Within DFT (r2SCAN), a (101) slab of tetragonal Hf4MoPd (#123) (9.4 Å thick layer) is found to have a vacuum work function of 3.38 eV. Within DFT (PBEsol), a neutral zirconium antisite on the ruthenium site (ZrRu) (site 1 of 3) in tetragonal Zr4Ru5Ga (#123) (supercell size: 40 atoms, reference: pure elements) is found to have a ΔEf of 2.62 eV. cubic Rb2PdF6 (#225) was studied in DFT (r2SCAN), where its formation enthalpy equals -2.34 eV per atom. Within r2SCAN+rVV10, a zinc substitutional on silicon (ZnSi) in cubic iron monosilicide (FeSi) (#221) (1-in-16 replacement) is found to have an energy of substitution of 0.60 eV. Within mBEEF, a germanium substitutional on carbon (GeC) (next to 4 Ta and 2 W) in monoclinic Ta5WC6 (#12) (1-in-18 replacement) (remark: doubtful: it includes the strain energy of another functional's geometry) is found to have an energy of substitution of 3.35 eV. triclinic Ba4Zn2AsP3 (#1) was studied in SevenNet-0 (machine-learned potential), where its formation enthalpy equals -0.94 eV per atom. Within DFT (PBEsol), tetragonal Ca2IrSn8 (#123) is found to have a D(E) averaged from about 0.4 eV below to about 0.4 eV above EF of 0.397 states/eV per atom. Within hybrid DFT (HSE06), a magnesium substitutional on sodium (MgNa) (site 1 of 2) in rhombohedral Na2PbCdCl6 (#146) (1-in-8 replacement) is found to have a calculated largest spacing between adjacent energy levels near the Fermi level of 4.368 eV and a calculated electronic gap between occupied and empty levels of 0.000 eV.